Calculated properties

- Ti4WRu (space group No. 123): r2SCAN meta-GGA calculated electronic band gap 0.0 eV
- Pt7Ni2 (space group No. 162): BEEF-vdW average DOS within approximately ±0.2 eV of the Fermi level 1.578 states/eV per atom, spin polarisation in the vicinity of the Fermi level -47.70 %, maximum site-projected spin moment 0.939 μB
- SrLa2S2F4 (space group No. 139): AM05 electron effective mass 0.54 mₑ
- GaPS2TeSe (space group P1): SCAN hole effective mass (harmonic mean over directions) 0.705 mₑ
- ScRhPtIn (space group No. 119): HSE06 hybrid DFT average DOS within approximately ±0.2 eV of the Fermi level 0.223 states/eV per atom, mean magnitude of the group velocity on the Fermi surface 9.069 10⁵ m/s
- MoZn3 (space group No. 25): PET-OMAD-S (machine-learned potential) (remark: without LO-TO splitting) highest Γ-point phonon frequency 264 cm⁻¹
- CaMgAu2Si (space group No. 119), at the lattice parameters of CaMgAu2Al: r2SCAN meta-GGA phonon resistivity ρ_ph perpendicular to c at T = 300 K 32.77 uOhm cm, c-axis resistivity due to electron-phonon scattering at 300 K 35.68 uOhm cm, e-ph coupling constant 0.759, mean free path of electrons at 300 K 3.990 nm
- RbNaPdC2 (space group No. 156): HSE06 hybrid DFT calculated minimum direct energy gap 2.065 eV